Computed values

- monoclinic Pt₂AuZn₆ (C2/m, monoclinic), (010) surface, 7.6 Å thick: hybrid DFT (HSE06) density of states within about 0.2 eV of the Fermi level 0.241 states/eV per atom
- monoclinic BaAsF (C2/m, monoclinic), (010) surface, 4.5 Å thick: vdW-DF3-opt1 (remark: doubtful) density of states within about 0.2 eV of the Fermi level 0.323 states/eV per atom
- tetragonal Ta₃W₂Ru (P4/mmm, tetragonal), (101) surface, 12.1 Å thick: optB88-vdW density of states within about 0.2 eV of the Fermi level 0.725 states/eV per atom
- Ir₈Rh, (100) film, film thickness ~8 Å, {110}-oriented with respect to the parent cubic axes, Au in place of the outermost Ir: hybrid DFT (HSE06) density of states within about 0.2 eV of the Fermi level 0.915 states/eV per atom
- 2H-VS2 (P63/mmc), sheet, 3 layers: r2SCAN+rVV10 density of states within about 0.2 eV of the Fermi level 0.146 states/eV per atom, spin polarisation near the Fermi level -54.87 %, largest spin moment on one atom 1.019 μB
- tetragonal FeIr₂Pt (I4̄m2, tetragonal), (100) surface, 5.7 Å thick: BLYP density of states within about 0.2 eV of the Fermi level 1.352 states/eV per atom, spin polarisation near the Fermi level -9.58 %, largest spin moment on one atom 3.116 μB
- monoclinic Ba₂CaTaO₆ (C2/m, monoclinic), (010) surface, 11.9 Å thick: DFT (PBEsol) density of states within about 0.2 eV of the Fermi level 1.005 states/eV per atom
- rhombohedral ScPt₃Ga₃ (R3̄, rhombohedral), (0001) surface, 11.7 Å thick: optPBE-vdW density of states within about 0.2 eV of the Fermi level 0.290 states/eV per atom
- Ag3Al7 (C2/m), (110) surface, 11.5 Å film: DFT (LDA) density of states within about 0.2 eV of the Fermi level 0.379 states/eV per atom
- rhombohedral Hf₂ZrTiN₄ (R3̄m, rhombohedral): optPBE-vdW density of states within about 0.2 eV of the Fermi level 0.347 states/eV per atom
- Pd5Se2 (C2/c), (001) surface, 8.2 Å film: r2SCAN+SOC density of states within about 0.2 eV of the Fermi level 0.590 states/eV per atom
- NbCo (P63/mmc), (10-10) surface, 4.3 Å film: DFT (PBEsol) density of states within about 0.2 eV of the Fermi level 1.442 states/eV per atom, spin polarisation near the Fermi level -12.23 %, largest spin moment on one atom 0.820 μB
- Sr2Pt2In (C2/c), (010) surface, 8.9 Å film: r2SCAN+SOC density of states within about 0.2 eV of the Fermi level 0.442 states/eV per atom
- ZrIrAs (P-6m2), (11-20) surface, 8.7 Å film: DFT (r2SCAN) density of states within about 0.2 eV of the Fermi level 0.546 states/eV per atom
- TiVC2, (11-20) film, about 7 Å thick (on the ordered crystal's own axes), with W for the outermost V: DFT (r2SCAN) density of states within about 0.2 eV of the Fermi level 0.540 states/eV per atom
- FePdP (P4/nmm), (100) surface, 7.2 Å film: MGGAC density of states within about 0.2 eV of the Fermi level 0.540 states/eV per atom, largest spin moment on one atom 2.801 μB
- Ga-III (I4/mmm), (101) surface, 9.5 Å film: DFT (LDA) (remark: doubtful) density of states within about 0.2 eV of the Fermi level 0.286 states/eV per atom
- Zr₂AsN, (110) film, film thickness ~8 Å, {100}-oriented with respect to the parent cubic axes, P in place of the outermost As: DFT (r2SCAN) (remark: doubtful) density of states within about 0.2 eV of the Fermi level 0.488 states/eV per atom
- Sn3AsTe2, (110) film, about 12 Å thick (on the ordered crystal's own axes), with Pb for the outermost Sn: DFT (PBEsol) (remark: doubtful) density of states within about 0.2 eV of the Fermi level 0.421 states/eV per atom
- rhombohedral Bi₃Te₄ (R3̄m, rhombohedral): v2-sregTM (remark: doubtful) density of states within about 0.2 eV of the Fermi level 0.472 states/eV per atom
- tetragonal Sc₃NiZn₂ (P4/mmm, tetragonal), (101) surface, 12.3 Å thick: SG4 density of states within about 0.2 eV of the Fermi level 0.819 states/eV per atom
- TaWMo, (100) film, thickness ≈ 13 Å, Ti substituted for the outermost Mo: HSEsol+SOC density of states within about 0.2 eV of the Fermi level 0.606 states/eV per atom
- cubic Ti₆CSb₂ (Fm3̄m, cubic), (111) surface, 9.6 Å thick: DFT (PBEsol) density of states within about 0.2 eV of the Fermi level 1.180 states/eV per atom
- orthorhombic Ag₅Cu (Amm2, orthorhombic), (010) surface, 4.2 Å thick: DFT (r2SCAN) density of states within about 0.2 eV of the Fermi level 0.266 states/eV per atom